Calculated properties

Q: What does r2SCAN meta-GGA give for a dilute Ir solute in CaRuO3 in Pnma (remark: it replaces Ru; with a chemical potential of -1.4 eV for the replaced atom)?
A: The solution energy relative to the elemental solute is -0.36 eV.